Computed values

The (110) facet of Al3CuNiIr [P4mm, tetragonal] (slab thickness = 8.4 Å) was studied in PBE, where its work function equals 4.78 eV. A neutral Al vacancy (site 3 of 3) in IrCoCu2Al4 [Cmm2] (32-atom cell) was studied in optB88-vdW, where its electronic DOS in a window of about ±0.4 eV centered on the Fermi energy equals 0.261 states/eV per atom. Within r2SCAN+rVV10, a freestanding sheet of BiSbTe3 [R3m, rhombohedral] (3 layers thick) (remark: doubtful) is found to have an ionization potential (IP) of 4.91 eV. Within r2SCAN+rVV10, the (100) facet of MoW4 [C2/m, monoclinic] (slab thickness = 6.4 Å) is found to have an electronic DOS in a window of about ±0.2 eV centered on the Fermi energy of 0.893 states/eV per atom.